strontium copper silicide Sr2Cu5Si3 (Ibam, orthorhombic) by DFT (r2SCAN) → N(EF) 0.36 per eV per atom
L21 Co2MnAl by DFT (r2SCAN) → N(EF) 0.41 per eV per atom
EuCr(PO4)2 (C2/c, monoclinic) by r2SCAN+U → N(EF) 0.43 per eV per atom
magnesium vanadium oxide MgV6O15 (Cm, monoclinic) by r2SCAN+U → N(EF) 0.051 per eV per atom
zirconium nickel arsenide ZrNiAs2 (P4/nmm, tetragonal) by DFT (r2SCAN) → N(EF) 0.32 per eV per atom
manganese ditelluride (R-3m, rhombohedral) by r2SCAN+rVV10 → N(EF) 0.45 per eV per atom
nickel monoboride (P2_12_12_1, orthorhombic) by DFT (r2SCAN) → N(EF) 0.42 per eV per atom
ZrRh3Al2 intermetallic (P4/mmm, tetragonal) by DFT (r2SCAN) → N(EF) 0.42 per eV per atom